## Ba3TiO5 (P6_3mc), element: O, temperature: 1200, vacancies: 2
PET-MAD corrected by r2SCAN, by classical dynamics results
remark: an upper limit
log10 of O's tracer diffusion coefficient (or its upper limit) at 1200 K with 2% of its sites empty, in dynamics under a potential corrected by DFT: -7.32 cm²/s
log ionic conductivity of O (or its upper limit) at 1200 K with 2% of its sites empty: -2.09 log₁₀ of S/cm

## Bi2MgZrO6 (R3), element: O, temperature: 1200, vacancies: 2
PET-MAD corrected by r2SCAN, by classical dynamics results
remark: an upper limit
log10 of O's tracer diffusion coefficient (or its upper limit) at 1200 K with 2% of its sites empty, in dynamics under a potential corrected by DFT: -6.16 cm²/s
log ionic conductivity of O (or its upper limit) at 1200 K with 2% of its sites empty: -0.66 log₁₀ of S/cm